Computed values

Formula; System; Functional; Remark; Contrib. of named motion to band [%]
hydroxylated α-cristobalite SiO₂(101) (single silanols, 4.9 OH/nm²); "band of the torsion of OH bonded to Si (mixed with the antisymmetric Ru-C stretch of C bonded to O and Ru; one mode per cell) at the reacting site after the step Ru(chd)(CO)3 → Ru(chd)(CO)2* + CO (chd = 1,3-cyclohexadiene), simulation cell of 1.6 nm²"; r2SCAN+rVV10; the product may have lower forms; 46